First-principles data

Formula  Symmetry  Case  Functional  Remark  Result
Co8N  Fm-3m  (111) slab, 16.4 Å thick layer  MACE-MPA-0 (machine-learned potential)  -  surface energy 2.38 J/m²
CaMgW2O8  I-4  -  GGA-PBEsol  doubtful  electron effective mass 2.45 electron masses